clean copper (111) surface, reaction HfCp2Cl2 → Hf(C5H5)2Cl* + Cl* (HfCp2Cl2 = dichlorobis(cyclopentadienyl)hafnium) at a full inhibitor layer of aniline (bound by aniline → C6H6N* + ½ H2; 5.4 per nm²), less one molecule per cell,, 1.48 nm² cell, gas at 10 Pa by transition-state theory on rev-vdW-DF2//r2SCAN+rVV10 (remark: not checked against measurements; a surface atom is drawn up, over an unknown barrier; from a constrained structure, not a true saddle; with estimated vibrations) -> log10 of the first-order rate constant for reaction of the adsorbed species, in s⁻¹, at 250 °C -13.5
OH-terminated amorphous SiO2 (4.1 OH nm⁻²), reaction O-H* + Ru(chd)(CO)3 → O-Ru(CO)3(chd·H)* (Ru(chd)(CO)3 = tricarbonyl(1,3-cyclohexadiene)ruthenium) at a full inhibitor layer of butylphosphonic acid (bound by BuPO3H2 + OH* → PC4H10O3* + H2O; 3.4 per nm²), 1.45 nm² cell, gas at 10 Pa by transition-state theory on ωB97M-V//r2SCAN+rVV10 (remark: not checked against measurements; from a constrained structure, not a true saddle; one patch of a glass that a learned potential made; the slab has a lower form; with estimated vibrations) -> log10 of the first-order rate constant for reaction of the adsorbed species, in s⁻¹, at 250 °C -36.9
hydroxylated m-ZrO2(-111) surface (4.5 bridging OH/nm²), reaction [C5H7O2]* + Hf(NMe2)4 → NMe2* + [C5H7O2]Hf(NMe2)3* (Hf(NMe2)4 = tetrakis(dimethylamido)hafnium) at a full inhibitor layer of acetylacetone (enol) (bound by Hacac + OH* → C5H7O2* + H2O; 3.0 per nm²), 1.33 nm² cell, gas at 10 Pa by transition-state theory on optB88-vdW//r2SCAN+rVV10 (remark: not checked against measurements; from a constrained structure, not a true saddle; with estimated vibrations) -> log10 of the first-order rate constant for reaction of the adsorbed species, in s⁻¹, at 250 °C -32.7
amorphous Si3N4 with 4.3 NH2 and 4.3 NH per nm², reaction Ru(tmm)(CO)3 → Ru(tmm)(CO)2* + CO (Ru(tmm)(CO)3 = tricarbonyl(trimethylenemethane)ruthenium) at a full inhibitor layer of acetic acid (bound by AcOH + NH2* → C2H3O2* + NH3; 4.3 per nm²), 1.16 nm² cell, gas at 10 Pa by transition-state theory on optB88-vdW//r2SCAN+rVV10 (remark: not checked against measurements; a spectator ligand has slipped on or left its metal; from a constrained structure, not a true saddle; its edge-sharing tetrahedra may be unusually reactive; one patch of a glass that a learned potential made; the constraint may raise the top; the slab has a lower form; the true top may be higher; with estimated vibrations) -> log10 of the first-order rate constant for reaction of the adsorbed species, in s⁻¹, at 250 °C -8.9
bare TiN(100), reaction acetone → C3H6O* (in which its C bonds to the surface's N), 1.16 nm² cell, gas at 10 Pa by transition-state theory on rev-vdW-DF2//r2SCAN+rVV10 (remark: this method missed its lab check on sticking probabilities; with estimated vibrations) -> log10 of the first-order rate constant for reaction of the adsorbed species, in s⁻¹, at 250 °C 9.2
OH-terminated amorphous HfO2 (6.7 OH nm⁻²), reaction O-H* + Hf(MeCp)2Me2 → O-Hf(MeCp)Me2* + MeCpH (Hf(MeCp)2Me2 = dimethylbis(methylcyclopentadienyl)hafnium), 1.19 nm² cell, gas at 10 Pa by transition-state theory on optB88-vdW//r2SCAN+rVV10 (remark: r2SCAN+rVV10 missed its lab check on sticking probabilities; a lower path may exist; crowded by its periodic images; one patch of a glass that a learned potential made; with estimated vibrations) -> log10 of the first-order rate constant for reaction of the adsorbed species, in s⁻¹, at 250 °C -0.5
amorphous Al2O3 with 7.2 OH per nm², reaction C3H9Si* + H2O → C3H10OSi + H* at a full inhibitor layer of (dimethylamino)trimethylsilane (bound by SiMe3(NMe2) + H* → SiC3H9* + C2H7N; 2.7 per nm²), 1.11 nm² cell, gas at 10 Pa by transition-state theory on rev-vdW-DF2//r2SCAN+rVV10 (remark: r2SCAN+rVV10 missed its lab check on layers' densities and losses; a higher saddle may lie on the way; a lower path may exist; one patch of a glass that a learned potential made; the slab has a lower form; with estimated vibrations) -> log10 of the first-order rate constant for reaction of the adsorbed species, in s⁻¹, at 250 °C -2.7
Si0.5Ge0.5(100)(2×1) at 1 ML H coverage (one H on each dimer atom), reaction Ge-H* + Si2H6 → Ge-SiH2(SiH3)* + H2, 1.22 nm² cell, gas at 10 Pa by transition-state theory on ωB97M-V//r2SCAN+rVV10 (remark: r2SCAN+rVV10 missed its lab check on sticking probabilities; one random arrangement of the alloy) -> log10 of the first-order rate constant for reaction of the adsorbed species, in s⁻¹, at 250 °C -9.6
OH-terminated amorphous Ta2O5 (4.7 OH nm⁻²), reaction Hf(NMe2)4 → HfC8H24N4(H2)* (in which the surface's O-H bond parts, with what it took from the surface in brackets; Hf(NMe2)4 = tetrakis(dimethylamido)hafnium) at a full inhibitor layer of trimethoxy(propyl)silane (bound by Si(nPr)(OMe)3 + H* → SiC5H13O2* + CH4O; 1.6 per nm²), 1.27 nm² cell, gas at 10 Pa by transition-state theory on rev-vdW-DF2//r2SCAN+rVV10 (remark: not checked against measurements; from a constrained structure, not a true saddle; one patch of a glass that a learned potential made; the slab has a lower form; the top may be a constrained point on the way into the layer; with estimated vibrations) -> log10 of the first-order rate constant for reaction of the adsorbed species, in s⁻¹, at 250 °C -2.9
bare W(110), reaction HfCp(NMe2)3 → Hf(C5H5)(NMe2)2* + NMe2* (HfCp(NMe2)3 = (cyclopentadienyl)tris(dimethylamido)hafnium) at a full inhibitor layer of benzotriazole (bound by benzotriazole → C6H5N3*; 2.0 per nm²), 1.48 nm² cell, gas at 10 Pa by transition-state theory on rev-vdW-DF2//r2SCAN+rVV10 (remark: not checked against measurements; an unconfirmed saddle; with estimated vibrations) -> log10 of the first-order rate constant for reaction of the adsorbed species, in s⁻¹, at 250 °C -15.9
bare Ru(0001), reaction Ru(dmbd)(CO)3 → Ru(dmbd)(CO)2* + CO* (Ru(dmbd)(CO)3 = tricarbonyl(2,3-dimethylbutadiene)ruthenium) at a full inhibitor layer of bis(dimethylamino)dimethylsilane (bound by SiMe2(NMe2)2 → SiC6H17N2* + ½ H2; 1.9 per nm²), 1.57 nm² cell, gas at 10 Pa by transition-state theory on rev-vdW-DF2//r2SCAN+rVV10 (remark: not checked against measurements; from a constrained structure, not a true saddle; the inhibitors move aside, over an unknown barrier; the top may be a constrained point on the way into the layer; with estimated vibrations) -> log10 of the first-order rate constant for reaction of the adsorbed species, in s⁻¹, at 250 °C -2.0
bare Mo(110), reaction MoCl5 → MoCl5* (between the inhibitors) at a full inhibitor layer of 1-hexyne (bound by BuCCH → C6H9* + ½ H2; 5.9 per nm²), less one molecule per cell,, 1.54 nm² cell, gas at 10 Pa by transition-state theory on optB88-vdW//r2SCAN+rVV10 (remark: not checked against measurements; from a constrained structure, not a true saddle; the adsorbed precursor is ionized, so this holds only at about one per cell; the top may be a constrained point on the way into the layer; with estimated vibrations) -> log10 of the first-order rate constant for reaction of the adsorbed species, in s⁻¹, at 400 °C 6.6